DFT results

We ran PBEsol+SOC on the (10-10) surface of Zr2Fe3Si [P63/mmc] (4.3 Å film) and found that its net moment is 0.77 μB/atom.

When C substituting for N (site 5 of 8) in WMo2CrN4 [P3m1] (12.5% C) is calculated with AM05 (remark: doubtful: the average over energy may be far from the value at the Fermi level itself, and can even change the other way), the density of states within about 0.4 eV of the Fermi level is 0.438 states/eV per atom.

We ran DFT-r2SCAN on the (001) surface of CoAl12 [Im-3] (7.4 Å film) and found that its surface energy is 1.07 J/m2.

When a (100) slab of Y4CoAg intermetallic [C2/c, No. 15] (slab thickness = 8.1 Å) is calculated with MACE-MPA-0 (machine-learned potential) (remark: doubtful: the cells may differ in a second way, such as a distortion that only some of them made, so their differences needn't come from the stated change), the surface energy is 0.78 J/m2.

When the platinum silver selenide Pt2AgSe4 [P2/m, No. 10] is calculated with DFT-HSE06, the computed widest gap near the Fermi level is 0.796 eV and the computed gap between filled and empty levels is 0.796 eV.

When Mg on the Al site (Mg_Al) in FeSi-type PtAl (25% Mg-doped) is calculated with HSE03+SOC, the density of states within about 0.4 eV of the Fermi level is 0.326 states/eV per atom.

When Sb2Te2Se3 [C2/m, No. 12] is calculated with SCAN+rVV10, the energy of formation is -0.02 eV/atom.

When a neutral Sc vacancy (site 1 of 2) in Y2Sc3In3N8 [Cmm2] (32-atom cell) is calculated with DFT-HSE06, the computed widest gap near the Fermi level is 1.586 eV, the computed gap between filled and empty levels is 0.000 eV, the net spin moment of the cell is 3 μB and the largest spin moment on one atom is 0.450 μB.

We ran rVV10 on Ag on the W site (Ag_W) in tungsten digermanide [I4/mmm, No. 139] (1/9 substitution) and found that its density of states within about 0.4 eV of the Fermi level is 0.251 states/eV per atom.

We ran DFT-HSE06 on a (11-20) slab of titanium niobium aluminum nitride TiNbAlN [P-6m2, No. 187] (slab thickness = 7.5 Å) and found that its computed band gap is 0.00 eV.

When the (101) surface of KTlCl4 [I41/a] (12.6 Å film) is calculated with DFT-HSE06, the ionization energy is 8.12 eV.

When Ge on the C site (Ge_C) (next to 1 Si and 3 Ti) in Ti2SiMoC4 [P3m1, No. 156] (1/16 substitution) is calculated with DFT-r2SCAN, the lattice constant a is 3.270 Å, the lattice constant c is 11.05 Å, the mean distance from the doped site to its 4 nearest neighbours is 2.335 Å and the change in volume per atom is 3.765 %.